DFT-r2SCAN predicts that Sc5Pt4Zn (101) in P4/mmm (thickness t = 13.0 Å) has an electronic density of states near the Fermi level (within about 0.2 eV) of 0.584 states/eV per atom.
DFT-PBEsol gives a (001) film of HfTaSi (about 7 Å thick (on the ordered crystal's own axes), with Ti for the outermost Hf) an electronic density of states near the Fermi level (within about 0.2 eV) of 0.714 states/eV per atom.
DFT-PBEsol gives SrPdIn4 (100) in P2_1/m (thickness t = 8.8 Å) an electronic density of states near the Fermi level (within about 0.2 eV) of 0.577 states/eV per atom.
HISS gives a sheet of VPt2S4Te2 in C2/m (1L) (remark: doubtful) an electronic density of states near the Fermi level (within about 0.2 eV) of 0.155 states/eV per atom, a spin polarization around the Fermi energy of 80.77 % and a largest atomic spin magnetic moment of 1.610 μB.